DFT results

crystal & symmetry & method & result \\
\hline
CdSiAsP & No. 24 & r2SCAN+D4 & calculated energy band gap 1.48 eV \\
ScTi$_{3}$N$_{4}$ & No. 221 & r2SCAN+rVV10 & average volume per atom 9.8 Å^3/atom \\